First-principles data

AlLuO₆Sc₂ in #187 by SevenNet-0 (machine-learned potential) -> formation energy -3.3 eV per atom